Within PBEsol+DMFT, the (110) surface of MnCo2Al3 [P4/mmm] (6.0 Å film) is found to have a maximum PM-phase persistent d-shell moment of 2.910 μ_B and a largest equal-time local magnetic moment of any d shell of 3.187 μ_B.
The (001) surface plane of monoclinic RuZnO₄ [P2/c] (5.0 Å film) was studied in PBEsol+DMFT, where its maximum PM-phase persistent d-shell moment equals 0.930 μ_B and its largest equal-time local magnetic moment of any d shell equals 1.824 μ_B.
Within PBEsol+DMFT, tetragonal ordered LaRuSn₀.₅Si₀.₅ [P4mm] is found to have a maximum PM-phase persistent d-shell moment of 0.090 μ_B, a largest equal-time local magnetic moment of any d shell of 1.464 μ_B and a quasiparticle mass enhancement of 1.056.
Within PBEsol+DMFT, a substitutional Ni impurity at the Co site (Ni_Co) (next to 12 Co) in hexagonal Co₃Zn [P-6m2] (8.33% Ni) is found to have a maximum PM-phase persistent d-shell moment of 0.792 μ_B and a largest equal-time local magnetic moment of any d shell of 1.614 μ_B.
Within PBEsol+DMFT, NbSiSb [P4/nmm] is found to have a maximum PM-phase persistent d-shell moment of 0.063 μ_B, a largest equal-time local magnetic moment of any d shell of 1.715 μ_B and a quasiparticle mass enhancement of 1.065.
MnRh2Ga [Fm-3m] was studied in PBEsol+DMFT, where its maximum PM-phase persistent d-shell moment equals 3.891 μ_B and its largest equal-time local magnetic moment of any d shell equals 4.009 μ_B.
A substitutional Ta impurity at the Mo site (Ta_Mo) (next to 4 S and 2 Se) in triclinic MoVS₃Se [P1] (1 in 4) was studied in PBEsol+DMFT, where its maximum PM-phase persistent d-shell moment equals 0.490 μ_B and its largest equal-time local magnetic moment of any d shell equals 1.842 μ_B.
A neutral Ge-on-Ga antisite in Fe5GaGe2 [I4/mmm] (32-atom cell) was studied in PBEsol+DMFT, where its maximum PM-phase persistent d-shell moment equals 2.300 μ_B and its largest equal-time local magnetic moment of any d shell equals 2.573 μ_B.
Within PBEsol+DMFT, a neutral C vacancy (V_C) in a sheet of Ti₂CF₂ (45-atom cell) is found to have a maximum PM-phase persistent d-shell moment of 0.238 μ_B and a largest equal-time local magnetic moment of any d shell of 1.526 μ_B.
LaMnRuC2 [I-4m2] was studied in PBEsol+DMFT, where its maximum PM-phase persistent d-shell moment equals 1.242 μ_B and its largest equal-time local magnetic moment of any d shell equals 2.269 μ_B.
A neutral Si vacancy (V_Si) in hexagonal Co₅Si₃ [P6₃/mcm] (32-atom cell) was studied in PBEsol+DMFT, where its maximum PM-phase persistent d-shell moment equals 0.578 μ_B and its largest equal-time local magnetic moment of any d shell equals 1.515 μ_B.
Within PBEsol+DMFT, a neutral C vacancy (V_C) (site 2 of 6) in trigonal Cr₃WMo₂C₆ [P3m1] (48-atom cell) is found to have a maximum PM-phase persistent d-shell moment of 0.102 μ_B and a largest equal-time local magnetic moment of any d shell of 1.853 μ_B.